First-principles data

regular C-C bond with added H and OH near the interface of SiO2 on the polar faces of 4H-SiC (model 4), 1.1 Å deep in 4H-SiC, interface 1, Si-face (0001) 4H-SiC/SiO2
functional: HSE
remark: one site in one model; the passivant doesn't stay bonded at the defect; the defect moves or rebonds away from this site; its depth differs with its charge
net spin magnetic moment in charge state -1: 1 Bohr magnetons
Hirshfeld spin population of the most spin-polarized atom, C, charge state -1: 0.48 Bohr magnetons